Simulation summary

| Crystal | Space group | Case | Theory | Remark | Result |
|---|---|---|---|---|---|
| bare molybdenum(110) | - | bis(ethylbenzene)molybdenum adsorbed on a full inhibitor layer of butylphosphonic acid (bound by BuPO3H2 → PC4H10O3* + ½ H2; 5.9 per nm²), less one molecule per cell,, 1.54 nm² supercell | r2SCAN+rVV10 | the reference layer relaxed to a lower form | shortest distance from the molecule's C to an inhibitor's H 2.48 angstrom; h(Mo) of the precursor above the uppermost heavy atom of the unperturbed layer 3.1 angstrom; net Bader charge of the adsorbed molecule 0.02 e |
| (Ga, Nb) co-doped monoclinic Hf₀.₅Zr₀.₅O₂ (P21/c) with 12.5% Ga and 12.5% Nb on the cation sites | - | fully relaxed, single Hf₁₂Zr₁₂Ga₄Nb₄O₆₄ SQS | r2SCAN+rVV10 | not checked against measurements | energy relative to the polar orthorhombic Pca2_1 phase -39.0 meV per formula unit |
| the gas-phase dissociative ionization e⁻ + C2HCl3 → CCl2CH⁺ (rearranged) + Cl + 2 e⁻ | - | parent molecule: trichloroethylene | CCSD(T)//ωB97X-D3(BJ) | - | thermochemical threshold at 0 K 12.49 eV |
| gas-phase dissociative electron attachment e⁻ + GeMe3I → GeMe2I⁻ + CH3 | - | - | CCSD(T)//ωB97X-D3(BJ) | not checked against measurements | thermochemical threshold at 0 K 1.11 eV |
| amorphous InGaZnO4 of low density (4.75 g/cm³) | - | Zn atom (bonded to 4 O; 2.27 Å from the defect) at an O vacancy (charge +2; the missing O was bonded to 2 In and 1 Zn; nearest metals In at 2.2 Å, Zn at 2.3 Å, In at 2.4 Å, Ga at 3.2 Å and In at 3.5 Å) | DFT-r2SCAN | not checked against measurements; a learned potential made the glass; includes a lasting rearrangement of the glass; without the cell's charged background, about 0.2 eV higher per unit of positive charge; with the core hole its sign may differ | initial-state Zn 1s core-level binding energy shift relative to the Zn average in the defect-free film 0.72 eV; initial-state chemical shift of the Zn 1s XPS binding energy from the same atom's defect-free value 0.31 eV |
| amorphous In-Ga-Zn oxide (In:Ga:Zn = 5:1:3) | - | O atom (neighbours In at 2.10 Å (which has 5 O), In at 2.12 Å (6 O), Zn at 2.13 Å (5 O), In at 2.14 Å (6 O)), defect-free, quenched sample 4, 1 eV broadening, energy scale calibrated to ZnO's measured peak | r2SCAN with a full core hole | such values missed their lab check; a learned potential made the glass | rising-edge energy at 0.25 Mb in the O K-edge absorption spectrum 531.58 eV; centre of gravity of the oxygen K-edge X-ray absorption spectrum over 528–548 eV 538.25 eV; E_peak (O K-edge XAS, peak 1 of 2) 533.9 eV; E_peak (O K-edge XAS, 2nd of 2 peaks) 539.9 eV |
| amorphous SiO₂ film surface with an areal OH density of 4.1/nm² | - | reaction O-H* + Ru(C6H6)(chd) → O-Ru(C6H6)(chd·H)* (Ru(C6H6)(chd) = (benzene)(1,3-cyclohexadiene)ruthenium) at a full inhibitor layer of acetic acid (bound by AcOH + OH* → C2H3O2* + H2O; 3.4 per nm²), 1.45 nm² supercell | HSE06-D3(BJ)//r2SCAN+rVV10 | not checked against measurements; a spectator ligand has slipped on or left its metal; one patch of a glass that a learned potential made; the slab has a lower form | ΔETS (vs. separated reactants) 2.20 eV; activation barrier relative to the adsorbed state 2.99 eV; ΔE‡ shift of the TS level by the inhibitor (inhibited − uninhibited, best site on each) 2.53 eV; final-state energy with products adsorbed, relative to reactants at infinite separation 0.76 eV |
| pair of neutral Rb and Ba atoms in vacuum | - | different orbitals for different spins, lowest state found | scalar-relativistic ωB97M-V | unlike r2SCAN's | excess of α over β electrons at an interatomic distance of 1.5 Å 1 |
| In-Ga-O in the amorphous phase (In:Ga at. ratio 1:1) | - | In atom (bonded to 5 O; to 6 O without the defect; 3.89 Å from the defect) at an O vacancy (charge 0; the missing O was bonded to 4 In; nearest metals In at 1.7 Å, In at 2.1 Å, In at 2.5 Å, In at 2.6 Å and Ga at 3.8 Å) | DFT-r2SCAN | such values missed their lab check, which had only other elements; a learned potential made the glass; includes a lasting rearrangement of the glass | C_Q (e²qQ/h) of ¹¹⁵In 351 MHz; asymmetry ηQ of the quadrupole coupling tensor 0.54 |
| InAl7N8 | Cm | Mg on Al's site, an ordered alloy, on the 2a site with 4 N neighbours at a mean 1.91 Å | DFT-r2SCAN | - | N_unpaired (q = 0) 1; N_unpaired (q = -1) 0.0 |
| aminated monoclinic HfO2(001), with 3.8 bridging NH2 and 3.8 bridging OH per nm², after replacing 3.8 NH2 per nm² by F | - | 1.05 nm² surface cell | r2SCAN+rVV10 | the starting surface has a lower form | slab VBM vs. vacuum -7.25 eV; slab EC relative to the vacuum level -3.07 eV |
| Mg₃Pd | P6₃/mmc | crystal structure from r2SCAN | DFT-r2SCAN | - | Sharvin conductance per unit area through the (0001) plane 0.796 ×10¹⁵ S/m²; Sharvin conductance per unit area through the (10-10) plane 0.740 ×10¹⁵ S/m²; Sharvin conductance per unit area through the (11-20) plane 0.720 ×10¹⁵ S/m²; Sharvin conductance per unit area through the (10-11) plane 0.776 ×10¹⁵ S/m² |